Formula & Space group & Case & Theory & Remark & Substitution energy [eV] \\
\hline
Cs$_{2}$PbCrCl$_{6}$ & I4/m & Sb$_\text{Pb}$ defect, 1/4 substitution & AM05 & doubtful: it includes the strain energy of another functional's geometry & 1.64 \\
Rb$_{3}$NaW$_{2}$O$_{8}$ & P-3m1 & Se$_\text{O}$ defect (2-fold site), 1/24 substitution & OFR2 & doubtful: it includes the strain energy of another functional's geometry & 2.72 \\
TiN$_{3}$Cl$_{3}$ & P-1 & S$_\text{Cl}$ defect (site 2 of 3), 1/12 substitution & HSE06+D3(BJ) & - & 2.57 \\
Ta3AlC2 MAX phase & - & Bi substituting for Al, 1 in 8 & DFT-r2SCAN & - & 2.74 \\
CdHg3Zn4Te8 & Pmm2 & In substituting for Hg (site 2 of 2), 1 in 6 & r²SCAN+SOC & doubtful: it includes the strain energy of another functional's geometry & 0.31 \\
titanium trialuminide & C2/m & Zr$_\text{Ti}$ defect, 1/9 substitution & DFT-HSE06 & - & 0.23 \\
ScSnO$_{2}$ & R-3m & Mn$_\text{Sn}$ defect, 1/7 substitution & DFT-PBEsol & doubtful & 0.06 \\
SrMg2Sn4 & P-1 & Ge substituting for Sn (site 4 of 4), 1 in 16 & PET-MAD-S 1.6 (machine-learned potential) & - & 0.11 \\
AlB2-type scandium diboride & - & P$_\text{B}$ defect, 1/16 substitution & DFT-r2SCAN & - & -0.24 \\
CaNiCN & P4/nmm & B$_\text{N}$ defect, 1/8 substitution & DFT-PBEsol & - & 3.38 \\
Ti$_{2}$CrZn & P4/mmm & Mo$_\text{Ti}$ defect, 1/16 substitution & PET-OMat-S (machine-learned potential) & - & 0.34 \\
Ca$_{4}$Al$_{3}$Si & Pmm2 & As$_\text{Si}$ defect, 1/4 substitution & PET-OMat-S (machine-learned potential) & - & -1.18 \\
CdZn$_{3}$Te$_{4}$ & P-4m2 & Cl$_\text{Te}$ defect (next to 2 Cd and 2 Zn), 1/16 substitution & r²SCAN+rVV10+SOC & - & 0.56 \\
A15 niobium-three-tin & - & Pd$_\text{Sn}$ defect, 1/8 substitution & DFT-r2SCAN & - & 0.59 \\
HfSn$_{3}$S$_{7}$Se & R3m & Sb$_\text{Sn}$ defect, 1/12 substitution & DFT-HSE06 & doubtful: it includes the strain energy of another functional's geometry & 1.06 \\
Ti$_{3}$IrCo$_{2}$ & P-3m1 & Rh$_\text{Co}$ defect (site 2 of 3), 1/12 substitution & DFT-PBEsol & - & -0.56 \\
ZrSiO4 & I41/amd & C substituting for Si, 1 in 6 & MACE-MPA-0 (machine-learned potential) & - & 5.89 \\
FePdAl$_{2}$ & P4/mmm & Zn$_\text{Al}$ defect, 1/16 substitution & DFT-r2SCAN & - & 1.14 \\
Cu$_{3}$AsSe$_{4}$ & P-43m & Sb$_\text{Se}$ defect, 1/16 substitution & r²SCAN+D3(BJ)-ATM & doubtful: it includes the strain energy of another functional's geometry & 0.97 \\
Nb3Si2 & P4/mbm & Pt substituting for Si, 1 in 12 & rVV10 & doubtful: it includes the strain energy of another functional's geometry & 0.09 \\
Ca$_{3}$Pt$_{4}$Zn$_{7}$ & P-1 & Cd$_\text{Ca}$ defect (18-fold site), 1/6 substitution & DFT-PBEsol & - & 1.67 \\
LaNi$_{6}$Ge$_{4}$ & P-6m2 & As$_\text{Ge}$ defect (9-fold site), 1/12 substitution & optB88-vdW & doubtful: it includes the strain energy of another functional's geometry & 0.02 \\
dinickel germanide & P6$_{3}$/mmc & Pd$_\text{Ni}$ defect (11-fold site), 1/24 substitution & SevenNet-l3i5 (machine-learned potential) & - & 0.17 \\
La$_{6}$GeTe$_{3}$S$_{2}$ & C2/m & I$_\text{Te}$ defect (site 2 of 2), 1/9 substitution & SCAN+rVV10 & doubtful: it includes the strain energy of another functional's geometry & 0.49 \\